{"compound": "In4Ga3P5As2", "space_group": "#160", "method": "DFT (r2SCAN)", "E_form [eV/atom]": -0.06}
{"compound": "Lu3SiN", "space_group": "#63", "method": "MS-B86bl", "remark": "doubtful: it includes the strain energy of another functional's geometry", "E_form [eV/atom]": -0.93}
{"compound": "Pt10InPb", "space_group": "Pmmm", "method": "HISS", "calculated E_g [eV]": 0.00}
{"compound": "Pb4GaNbO8", "space_group": "#65", "system": "at 2 GPa", "method": "DFT-PBEsol", "remark": "doubtful", "electron effective mass m* [mₑ]": 0.33}
{"compound": "La4Ir3Ge", "space_group": "#25", "system": "at 3 GPa", "method": "DFT-PBEsol", "calculated E_g [eV]": 0.00}
{"compound": "YScGaN3", "space_group": "#44", "system": "at 7.5 GPa", "method": "DFT-PBEsol", "orientationally averaged effective hole mass (harmonic average) [mₑ]": 0.454}
{"compound": "ZrSi3CGe3", "space_group": "P3m1", "method": "PET-OMAD-S (machine-learned potential)", "isotropic shear modulus μ (Hill approximation) [GPa]": 39.48, "VRH Young's modulus [GPa]": 103.8, "elastic constant C11 [GPa]": 154.3, "elastic constant C12 [GPa]": 65.71, "elastic constant C13 [GPa]": 59.28, "elastic constant C33 [GPa]": 159.0}
{"compound": "Sn3Hg3Se2Te4", "space_group": "#8", "method": "r2SCAN+rVV10", "V/N [Å³ per atom]": 28.0}
{"compound": "Cr3C2", "space_group": "Cmcm", "system": "+1.2% uniaxial strain along [010]", "method": "optB86b-vdW", "N(E) within ~0.2 eV of E_F [states/eV per atom]": 0.735}
{"compound": "Nb2Au", "space_group": "I4/mcm", "method": "N12-SX", "N(E) within ~0.2 eV of E_F [states/eV per atom]": 0.550}
{"compound": "YAu4Hg2", "space_group": "#139", "method": "MN12-L", "reflectance R at λ = 589 nm [%]": 64.62, "refractive index at 589 nm": 2.670, "Im(ñ) at 589 nm": 4.089, "refractive index at 193 nm": 1.121, "Im(ñ) at 193 nm": 1.622}
{"compound": "V4W4Sn", "space_group": "#44", "system": "at 4 GPa", "method": "DFT (r2SCAN)", "calculated E_g [eV]": 0.00}